AlGa3N3Sb (space group P3m1)
functional: PET-OMat-S (machine-learned potential)
E_f: -0.29 eV atom⁻¹

Ruddlesden-Popper Sr3Fe2O6 (space group I4/mmm), +1.5% shear strain between [001] and [110]
functional: PET-OMat-S (machine-learned potential)
remark: not the ground state; without LO-TO splitting
highest phonon wavenumber at q = 0 (without LO–TO splitting): 626 cm^-1